Calculated properties

Formula & Space group & System & Theory & Remark & Result & observed \\
\hline
zinc-blende ZnS & F-43m & As substituting for Zn, 1 in 27 & PBEsol+SOC & doubtful: the moment doesn't fit the electron count, so bands are partly filled on this k-mesh & computed width of the largest electronic gap close to E$_F$ 1.641 eV; computed ε(lowest unoccupied) − ε(highest occupied) 0.000 eV & undoped ZnS (β, F-43m): band gap = 3.6 eV (0 K) \\
(001)-oriented ScNiAl$_2$ surface & Cmcm, No. 63 & 16.6 Å film & r²SCAN & - & electron work function 4.04 eV & - \\
Fe$_2$Si & P$\bar{3}$m1, No. 164 & osmium on the iron site (OsFe) (next to 8 Fe), 1 in 24 & SCAN+rVV10 & doubtful: the run may have ended in a false, metastable or unconverged electronic or spin state & density of states N(E) averaged over approximately E$_F$ ± 0.4 eV 0.666 states/eV per atom; spin polarization near the Fermi level -29.01 %; net spin magnetisation per cell 44.27 μ_B; maximum atom-resolved spin moment 2.734 μ_B & - \\
Li$_4$SrBi$_2$ & R$\bar{3}$m, No. 166 & neutral bismuth monovacancy (VBi), 49-atom cell & r²SCAN & doubtful & net spin magnetisation per cell 0.250 μ_B; maximum atom-resolved spin moment 0.012 μ_B & - \\
(100)-oriented CoPt surface & P4/nmm, No. 129 & 10.7 Å film & r²SCAN & - & density of states N(E) averaged over approximately E$_F$ ± 0.2 eV 0.853 states/eV per atom; spin polarization near the Fermi level -54.96 %; maximum atom-resolved spin moment 2.219 μ_B & - \\
ZrSnS$_3$Se & Pmn2$_1$, No. 31 & - & HSE06+D3 & - & cell parameter a 3.684 Å; length of lattice vector b 6.480 Å; unit-cell edge length c 12.31 Å; density ρ 4.350 g cm⁻³; mean distance to the closest neighbouring atom 2.565 Å; average interlayer distance d 6.158 Å & - \\
Ta$_2$Se & P4/nmm, No. 129 & gallium on the tantalum site (GaTa) (14-fold site), 1 in 16 & rVV10 & - & density of states N(E) averaged over approximately E$_F$ ± 0.4 eV 0.600 states/eV per atom & - \\
CaY$_2$AlO & P4/mmm, No. 123 & - & GGA-PBEsol & - & C$_{33}$ 140.3 GPa; C$_{44}$ 57.87 GPa; Poisson's ratio (Hill) 0.208; v$_L$ (polycrystal) 6.113 km s⁻¹; v$_t$ (polycrystal) 3.712 km s⁻¹; θ$_D$ from the mean sound velocity 444.8 K & - \\
YPt2Al3 & P-3m1 & neutral N interstitial, 54-atom cell, from the pure elements & PET-OMat-S (machine-learned potential) & - & E$_f$ -1.21 eV & - \\
RuPdP & F$\bar{4}$3m, No. 216 & - & GGA-PBEsol & - & C$_{44}$ 60.41 GPa; Poisson's ratio (Hill) 0.325; v$_L$ (polycrystal) 6.207 km s⁻¹; v$_t$ (polycrystal) 3.159 km s⁻¹; θ$_D$ from the mean sound velocity 436.3 K & - \\
LaYAgZn & F-43m & Au substituting for Ag, 1 in 8 & r²SCAN+rVV10 & doubtful: it includes the strain energy of another functional's geometry & energy of substitution -1.16 eV & - \\
Mn$_3$Si$_4$ & I4/mmm, No. 139 & - & r²SCAN & - & cell parameter a 2.875 Å; unit-cell edge length c 18.38 Å; density ρ 6.059 g cm⁻³; mean distance to the closest neighbouring atom 2.364 Å; shortest interatomic distance 2.315 Å & - \\
VMn$_3$Te$_8$ & R$\bar{3}$m, No. 166 & - & vdW-DF-C09 & - & net spin moment 0.88 μB/atom & - \\
(110)-oriented Cr$_5$Ir surface & P4/mmm, No. 123 & 4.0 Å film & r²SCAN & doubtful: it includes the strain energy of another functional's geometry & surface energy γ 2.51 J m⁻² & - \\
Sr$_2$LaF$_8$ & Immm, No. 71 & - & r²SCAN+SOC & doubtful: it includes the strain energy of another functional's geometry & formation energy from the elements -3.88 eV/atom & - \\
Cu$_2$GeSe$_3$ & Cm, No. 8 & phosphorus on the germanium site (PGe), 1 in 5 & GGA-PBEsol & - & density of states N(E) averaged over approximately E$_F$ ± 0.4 eV 0.253 states/eV per atom & - \\
BiPO4 & Cmcm & (100) surface, 7.0 Å film & PBEsol+D3(BJ) & doubtful: it includes the strain energy of another functional's geometry & surface energy γ 0.67 J m⁻² & - \\
(10$\bar{1}$0)-oriented Pt$_3$Cu$_2$ surface & P$\bar{3}$m1, No. 164 & 4.7 Å film & HSE & doubtful & electron work function 5.26 eV & - \\
CaFeGe2O6 & C2/c & - & MACE-MPA-0 (machine-learned potential) & - & lowest zone-centre optic mode frequency (negative when imaginary) 70.70 cm-1 & - \\
famatinite-type Cu$_3$AsSe$_4$ & - & niobium on the copper site (NbCu) (site 2 of 2), 1 in 15 & BEEF-vdW & doubtful: it includes the strain energy of another functional's geometry & energy of substitution -0.97 eV & - \\
MgRu2Sn2 & P4/mbm & - & r²SCAN & - & formation energy from the elements -0.14 eV/atom & - \\
RbTlS$_5$ & Cm, No. 8 & chlorine on the sulfur site (ClS) (site 3 of 3), 1 in 20 & optPBE-vdW & doubtful & computed width of the largest electronic gap close to E$_F$ 0.981 eV & - \\
Sc4PSe2S & P2/m & I substituting for S, 1 in 4 & MACE-MPA-0 (machine-learned potential) & - & energy of substitution 3.01 eV & - \\
HfMoS2Te2 & P-6m2 & Bi substituting for Te, 12.5% Bi & r²SCAN+rVV10 & - & cell parameter a 3.313 Å; unit-cell edge length c 14.19 Å; average distance from the dopant site to its 9 nearest neighbors 3.258 Å; ΔV/V (per-atom volumes) 0.469 % & - \\